Computed values

Sr2Au6InGa (space group C2/m, no. 12); r²SCAN; permittivity at 633 nm (ε1): -10; permittivity at 633 nm (ε2): 13
KAgMnI4 (space group I-4); r2SCAN+U+rVV10; mean electron effective mass: 0.64 electron masses
CaZn2GaAl (space group Imm2, no. 44); r²SCAN; states at the Fermi level per eV per atom of its element (Ca 3d): 0.37; states at the Fermi level per eV per atom of its element (Zn 3d): 0.012; states at the Fermi level per eV per atom of its element (Ga 4s): 0.024; states at the Fermi level per eV per atom of its element (Ga 4p): 0.57; states at the Fermi level per eV per atom of its element (Al 3p): 0.35
BaNiCo2F8 (space group P-1); HSE06; sizes of the largest moments within atomic spheres (Co): 2.58 μB; sizes of the largest moments within atomic spheres (Ni): 1.76 μB
BaAgS5 (space group C2/c, no. 15); r2SCAN+rVV10; plasma frequency: 1.02 eV; rms Fermi velocity: 2.72 ×10⁵ m/s; resistivity times mean free path: 142 ×10⁻¹⁶ Ω m²; lowest plasma frequency: 0.40 eV; highest plasma frequency: 1.60 eV; resistivity times mean free path along best axis: 62.7 ×10⁻¹⁶ Ω m²
C10H9Cl2N3O5 (space group P-1, no. 2); r2SCAN+rVV10; electrons per atom (filled shells, N 2p): 3.4; band centre from the valence band top (filled shells, N 2p): -5.64 eV; electrons per atom (filled shells, Cl 3p): 5.0; band centre from the valence band top (filled shells, Cl 3p): -3.60 eV
Ba2PrPaO6 (space group P2_1/c, no. 14); HSE06 (remark: 4f levels left out); calculated least direct gap: 5.51 eV; calculated band gap with spin-orbit coupling: 4.95 eV; calculated least direct gap with spin-orbit coupling: 5.09 eV
Mg5Cu (space group P4/mmm, no. 123); r²SCAN; interband ε2 (0.5 eV): 109; interband ε2 (0.75 eV): 93; interband ε2 (1 eV): 44; interband ε2 (1.25 eV): 34; interband ε2 (1.5 eV): 23; interband ε2 (2 eV): 10
AuSb4 (space group P21/c); r2SCAN+rVV10; unscreened plasma energy of free electrons: 3.76 eV; least unscreened plasma energy over polarisations: 3.59 eV; lowest plasmon: 15.06 eV; sunlight absorbed by an opaque piece: 41 %; daylight through a 10 nm film: 19 %; width of hyperbolic range: 0.00 eV
Mg2Cu3Ga2 (space group C2/m, no. 12); r²SCAN; reflectance (450 nm): 63 %; reflectance (550 nm): 70 %; reflectance (633 nm): 69 %; reflectance (650 nm): 68 %
ScTi2Sn (space group Cmcm); r²SCAN; field gradient Vzz (Sc): -0.87 ×10²¹ V/m²; field gradient's asymmetry (Sc): 0.00; quadrupole coupling size (Sc): 4.63 MHz; highest NQR line (Sc): 0.993 MHz; field gradient Vzz (Sn): 0.90 ×10²¹ V/m²; field gradient's asymmetry (Sn): 0.76
NaTm(CO3)2 (space group C2/c); r²SCAN; mean electron effective mass: 1.10 electron masses
Ag2Ta2(P2O7)3 (space group P6_3/m, no. 176); r²SCAN; nearest neighbours (P–O): 1.47 Å; nearest neighbours (Ta–O): 1.96 Å; nearest neighbours (Ag–O): 2.42 Å
TlSrMoF6 (space group P-31c, no. 163); r2SCAN+U; field gradient Vzz (Mo): 2.12 ×10²¹ V/m²; field gradient's asymmetry (Mo): 0.00; quadrupole coupling size (Mo): 1.13 MHz; highest NQR line (Mo): 0.339 MHz; field gradient Vzz (F): 6.98 ×10²¹ V/m²; field gradient's asymmetry (F): 0.25
Rb3UPu2Te6 (space group C2/m); r2SCAN+rVV10; mean electron effective mass: 10.00 electron masses
Lu6IrO12 (space group R-3, no. 148); r²SCAN; electrons per atom (filled shells, O 2p): 4.9; band centre from the valence band top (filled shells, O 2p): -2.43 eV
Ta5NbSn2 (space group P-4m2, no. 115); r²SCAN; bulk modulus: 188 GPa
Mg2VI6 (space group P-31m); r2SCAN+U+rVV10; nearest neighbours (V–I): 2.87 Å; nearest neighbours (Mg–I): 2.91 Å
Ca4Al3Sn (space group Pmm2, no. 25); r²SCAN; field gradient Vzz (Sn): -4.69 ×10²¹ V/m²; field gradient's asymmetry (Sn): 0.36
BaAg2F6 (space group P-31m); r²SCAN; volume: 17.8 Å³ per atom
LaYIr2Ga4 (space group Amm2, no. 38); r²SCAN; electrons per atom (filled shells, La 5d): 2.2; band centre from the Fermi level (filled shells, La 5d): -2.93 eV; electrons per atom (filled shells, La 4f): 0.2; band centre from the Fermi level (filled shells, La 4f): -1.90 eV; electrons per atom (filled shells, Y 4d): 1.9; band centre from the Fermi level (filled shells, Y 4d): -2.78 eV
BiSb4S8 (space group F-43m, no. 216), 121Sb Mössbauer effect; r2SCAN+rVV10; isomer shift against InSb (Sb): -7.60 mm/s; quadrupole coupling (Sb): 1.69 mm/s; field gradient Vzz (Sb): -3.84 ×10²¹ V/m²; field gradient's asymmetry (Sb): 0.00
gypsum (CaSO4·2H2O); r2SCAN + SOC; valence spin splitting: 0.00 meV; valence spin splitting coefficient α: 0.00 eV Å; conduction spin splitting: 0.00 meV; conduction spin splitting coefficient α: 0.00 eV Å
Tl2WCl8 (space group C2/m, no. 12); r2SCAN + SOC; r2SCAN gap with the coupling: 0.06 eV
NaH (space group Fm-3m, no. 225); r²SCAN; electron density of states mass: 1.5 m_e; effective density of conduction states at 300 K: 4.8e+19 per cm³; hole mass: 1.6 m_e; hole density of states mass: 6.5 m_e; effective density of valence states at 300 K: 4.1e+20 per cm³
Sn2SeS (space group R-3m, no. 166); r2SCAN+rVV10; nearest neighbours (Sn–S): 2.90 Å; nearest neighbours (Sn–Se): 2.98 Å
NaNdGa4Se8 (space group Fddd, no. 70); r2SCAN+rVV10; nearest neighbours (Ga–Se): 2.38 Å; nearest neighbours (Nd–Se): 3.09 Å; nearest neighbours (Na–Se): 3.12 Å
Ta4AlB10 (space group P6/mmm, no. 191); r²SCAN; states at the Fermi level: 0.22 per eV per atom
Y2Zn5Al (space group Cmcm, no. 63); r²SCAN; interband ε2 (3 eV): 13; interband ε2 (5 eV): 7.6
La3Ni2As2N3 (space group I4/mmm, no. 139); r²SCAN; mean interband ε2 from 800 to 2500 nm: 6.7
Na3Sr2MoO6 (space group C2/m, no. 12); r2SCAN+U; electron density of states mass: 4.6 m_e; effective density of conduction states at 300 K: 2.4e+20 per cm³; distance to the next conduction band of its spin: 0.02 eV; hole mass: 31 m_e; hole density of states mass: 13 m_e; effective density of valence states at 300 K: 1.2e+21 per cm³
HfTaCAs (space group P6_3mc, no. 186); r²SCAN; reflectance (450 nm): 39 %; reflectance (550 nm): 48 %; reflectance (633 nm): 54 %; reflectance (650 nm): 54 %